First-principles data

When a bilayer of GaSe-type Ga2SeTe (Se-Ga-Ga-Te from the bottom) in AbbA CaaC stacking (stacking sequence read from the bottom up, capital letters denote anions) is calculated with DFT (LDA) (remark: not checked against measurements), the energy relative to AbbA BccB stacking is 8.20 meV per unit cell, the interlayer spacing between the facing atomic planes is 3.211 Å, the electrostatic potential step (vacuum above minus below) is 616.4 mV, the interlayer shear mode of rigid layers is 13.0 cm-1 and the interlayer breathing mode of rigid layers is 23.6 cm-1.